DFT results

Calculations on perovskite SrTiO3:Ba (4 Ba_Sr per 8 f.u.) (one quasi-random cell, (001) film at -1% biaxial strain, space group P42mc, pseudocubic axes a ≤ b) with PBEsol (remark: the same calculation in PBEsol on the r2SCAN+rVV10 structure missed its lab check; for one orientation of the dopants) yield an ion-clamped dielectric constant in the a direction of 6.33, a high-frequency dielectric constant along b of 6.33 and an optical permittivity ε∞ along c of 5.72.

With PBEsol, we obtain for SrHfO3 (perovskite, 8 f.u.) with 1 Mg-for-Hf and 2 Ta-for-Hf substitutions (most stable configuration found, fully relaxed, P-1 symmetry, pseudocubic a ≤ b ≤ c) (remark: the same calculation in PBEsol on the r2SCAN+rVV10 structure missed its lab check) an ion-clamped dielectric constant in the a direction of 4.49, a high-frequency dielectric constant along b of 4.46 and an optical permittivity ε∞ along c of 4.48.